Within DFT-PBEsol, the (11-20) facet of rhombohedral ordered InP0.8As0.2 in R-3m, #166 (film 5.8 angstroms in thickness) is found to have a work function φ of 4.7 eV.
The (11-20) surface of Li4SrBi2 in R-3m (11.9 Å film) was studied in DFT-r2SCAN, where its surface energy per unit area equals 0.6 J m⁻².
The (001) facet of orthorhombic MnTiO3 in Pnma, #62 (film 10.2 angstroms in thickness) was studied in PBEsol+U (remark: not the ground state), where its largest atomic spin magnetic moment equals 4.639 μ_B.
tetragonal Ti5CuNi2 in I4/mmm, #139 was studied in DFT-PBEsol, where its average volume per atom equals 14 Å³ per atom.
The point defect Bi_Te (next to 4 Cd) in tetragonal Cd2Zn2SeTe3 in P-4m2, #115 (on 1 of 12 sublattice sites) was studied in sX-LDA, where its computed ε(lowest unoccupied) − ε(highest occupied) equals 0.000 eV and its largest atomic spin magnetic moment equals 0.347 μ_B.
Within vdW-DF2, the (001) facet of NaInSi2O6 pyroxene (film 10.3 angstroms in thickness) is found to have a VBM depth below vacuum of 5.9 eV.
Within DFT-HSE06, the (001) surface of Nb3Ru in Cmcm (6.8 Å film) (remark: doubtful: it includes the strain energy of another functional's geometry) is found to have a surface energy per unit area of 2.7 J m⁻².
Within DFT-HSE06, the point defect Zn_Pd in tetragonal CaPd2Au4 in I4/mmm, #139 (on 1 of 8 sublattice sites) is found to have a substitution energy of -0.6 eV.
monoclinic NaBaBO3 in C2/m, #12 was studied in DFT-PBEsol, where its G_VRH equals 30.65 GPa, its Young's modulus E in the Hill approximation equals 80.41 GPa, its ν_VRH equals 0.312, its v_L (polycrystal) equals 4.980 km s⁻¹, its transverse elastic wave velocity in the polycrystal equals 2.604 km s⁻¹ and its θ_D from the mean sound velocity equals 365.0 K.
Within DFT-r2SCAN, orthorhombic Cu2CrSiSe4 in Fmm2, #42 is found to have an average volume per atom of 22 Å³ per atom.
Within BEEF-vdW, the (010) facet of orthorhombic Pt5Cu in Cmmm, #65 (film 5.8 angstroms in thickness) is found to have a DOS within ~0.2 eV of E_F of 1.441 states/eV per atom.
Within DFT-PBEsol, trigonal Hg8N4I3Cl in P-3m1, #164 is found to have a transverse elastic wave velocity in the polycrystal of 1.254 km s⁻¹ and a θ_D from the mean sound velocity of 140.3 K.
Within DFT-r2SCAN, the point defect Al_Ir⁰ (site 3 of 3) in tetragonal La2Ir4AlSn3 in P-4m2, #115 (supercell of 30 atoms) is found to have an average outward relaxation of the first-neighbor shell around the defect of 0.068 Å and a maximum host-atom displacement of 0.179 Å.
As measured, HfTiO4 (orthorhombic, Pbcn) has an optical gap of 3.42 eV (film, as deposited, indirect allowed transition, XPS Hf:Ti 0.48:0.52, optical absorption). Within RS-DDH, a neutral O vacancy (next to 1 Hf and 2 Ti) in HfTiO4 in Pnc2 (24-atom cell) is found to have a computed largest eigenvalue gap in the neighborhood of the Fermi level of 3.195 eV and a computed ε(lowest unoccupied) − ε(highest occupied) of 1.640 eV.
Within HISS, Co substituting for Ru in LaYRuPd in F-43m (1 in 8) is found to have a DOS within ~0.4 eV of E_F of 0.404 states/eV per atom.
Within DFT-PBEsol, tetragonal Ti2VC3 in I4/mmm, #139 is found to have a ΔH_f of -0.8 eV atom⁻¹.
Within DFT-PBEsol, the (010) facet of monoclinic InAl3As3Sb in Cm, #8 (film 6.3 angstroms in thickness) is found to have a surface energy per unit area of 0.7 J m⁻².
The point defect Cd_Mg in hexagonal Mg3Ir2CuIn3 in P-62m, #189 (on 1 of 9 sublattice sites) was studied in DFT-r2SCAN, where its cell length a equals 7.629 Å, its cell length c equals 3.170 Å, its mean dopant-site bond length (CN = 13) equals 3.011 Å and its relative variation of the volume per atom equals 0.418 %.
The (110) surface of MgPt2Al in P4/mmm (8.2 Å film) was studied in r²SCAN+SOC, where its DOS within ~0.2 eV of E_F equals 0.410 states/eV per atom.
Within DFT-r2SCAN, hexagonal LaYPd4Al2 in P-6m2, #187 is found to have a cell length a of 4.388 Å and a cell length c of 9.472 Å.
Within DFT-r2SCAN, the (0001) facet of trigonal Rh2Pt in P-3m1, #164 (film 19.9 angstroms in thickness) is found to have an average nearest-neighbor distance of 2.688 Å, a separation of the film's two opposite outermost atomic planes of 17.72 Å and a minimum nearest-neighbour distance of 2.654 Å.
Na substituting for Ta in Ba2BiTaO6 in R-3 (1 in 4) was studied in MACE-MPA-0 (machine-learned potential), where its substitution energy equals 8.1 eV.
Within vdW-DF2, Pt substituting for Ge in Y5Ge3 in P63/mcm (1 in 12) (remark: doubtful: it includes the strain energy of another functional's geometry) is found to have a substitution energy of -0.5 eV.
The (001) facet of tetragonal Mn2Ge in I4/mmm, #139 (film 12.3 angstroms in thickness) was studied in v2-sregTM, where its work function φ equals 4.3 eV.
Within MACE-MPA-0 (machine-learned potential), tetragonal CrMnAl in I4mm, #107 is found to have an elastic constant C44 of 116.1 GPa, a ν_VRH of 0.230, a v_L (polycrystal) of 6.810 km s⁻¹, a transverse elastic wave velocity in the polycrystal of 4.032 km s⁻¹ and a θ_D from the mean sound velocity of 577.8 K.
trigonal Na2ThP2 in P-3m1, #164 was studied in DFT-r2SCAN (remark: doubtful), where its hole eff. mass (directional harmonic avg.) equals 1.165 m_e.
The (10-11) surface of Sc4S in R-3m (8.8 Å film) was studied in DFT-HSE06 (remark: doubtful: it includes the strain energy of another functional's geometry), where its surface energy per unit area equals 0.9 J m⁻².
Within DFT-r2SCAN, the (110) facet of tetragonal Mn2FePdNi2 in P4mm, #99 (film 3.9 angstroms in thickness) is found to have a DOS within ~0.2 eV of E_F of 0.641 states/eV per atom and a largest atomic spin magnetic moment of 4.229 μ_B.
A (100) surface slab of Rh2CoSe6 (~9 Å thick, indexed on the ordered crystal's axes, outermost Se replaced by Te) was studied in HSEsol+SOC (remark: doubtful: the average over energy may be far from the value at the Fermi level itself, and can even change the other way), where its DOS within ~0.2 eV of E_F equals 0.570 states/eV per atom.
The point defect In_i⁰ in monoclinic In3GaAl4N8 in Pm, #6 (supercell of 32 atoms) was studied in DFT-PBEsol, where its computed largest eigenvalue gap in the neighborhood of the Fermi level equals 0.746 eV and its computed ε(lowest unoccupied) − ε(highest occupied) equals 0.000 eV.
The (110) facet of cubic MgAg2Cu in Fm-3m, #225 (film 8.9 angstroms in thickness) was studied in SOGGA, where its DOS within ~0.2 eV of E_F equals 0.405 states/eV per atom.
The (10-10) facet of trigonal YSc2S3 in P-3m1, #164 (film 9.6 angstroms in thickness) was studied in DFT-r2SCAN, where its work function φ equals 3.7 eV.